First-principles data

K₂PdS₂ (Immm, orthorhombic) by r2SCAN -> vibrational free energy (50 K) 30 meV/atom, vibrational free energy (100 K) 26 meV/atom, vibrational free energy (200 K) 6 meV/atom, vibrational free energy (298 K) -25 meV/atom, vibrational free energy (600 K) -162 meV/atom, vibrational free energy (1000 K) -403 meV/atom
silver hydrosulfide (Aem2, orthorhombic) by r2SCAN+rVV10 -> vibrational free energy (50 K) 91 meV/atom, vibrational free energy (100 K) 86 meV/atom, vibrational free energy (200 K) 66 meV/atom, vibrational free energy (298 K) 38 meV/atom, vibrational free energy (600 K) -82 meV/atom, vibrational free energy (1000 K) -294 meV/atom